cubic Mn-Ru-Ni-Al compound MnRuNiAl (F-43m, no. 216), +2.25% axial strain in the [001] direction by SCAN+rVV10 -> electronic DOS in a window of about ±0.2 eV centered on the Fermi energy 0.472 states/eV per atom, average v_F 1.763 10⁵ m/s, spin polarization ratio near the Fermi energy 82.26 %, maximum spin magnetic moment on a single atom 3.426 μ_B, strain energy per atom 4.108 meV per atom, uniaxial normal stress (compression negative) 4.427 GPa